DFT results

formula; space group; case; theory; quadrupole coupling eQVzz/h of ⁶⁹Ga [MHz]; net spin on the atom (in its Voronoi cell) [electrons]
wurtzite GaN; P63mc; Sn on Ga's site next to interstitial F, charge +1, spin 1/2, about C1 symmetry, nucleus: Ga with 4 N at 1.89 to 1.95 Å, 1.89 Å from the atom with the most spin; DD-PBE0 on HSE06 geometries; 18.6; -0.003